1. clean ruthenium (0001) surface, reaction [C5H6O2]H* + Ru(dmpd)2 → [C5H6O2]Ru(dmpd)* + Hdmpd (Ru(dmpd)2 = bis(2,4-dimethylpentadienyl)ruthenium) at a full inhibitor layer of acetylacetone (enol) (bound by Hacac → C5H7O2* + ½ H2; 2.5 per nm²), less one molecule per cell,, 1.57 nm² cell: rev-vdW-DF2//r²SCAN+rVV10 (remark: not checked against measurements; from a constrained structure, not a true saddle) energy of the transition state with respect to the separated reactants 0.86 eV, surface reaction barrier starting from the adsorbed state 1.75 eV